Computed values

- ZnSiN₂ (P3m1, no. 156), neutral Cuᵢ center, 36-atom cell, chemical potentials of the pure elements: PET-OMat-S (machine-learned potential) defect formation energy 2.33 eV
- PdNiGe (P4/nmm), neutral Ge vacancy, 24-atom cell: r2SCAN+rVV10 density of states within about 0.4 eV of the Fermi level 0.375 states/eV per atom
- InGaZnO4 (R3m), (11-20) surface, 6.6 Å film: LDA surface energy 1.29 J/m2
- SnZnCs₆S₆ (Cm, no. 8), P_S center (site 2 of 4), site fraction 1/12: GGA-PBE (remark: doubtful: it includes the strain energy of another functional's geometry) substitution energy 2.33 eV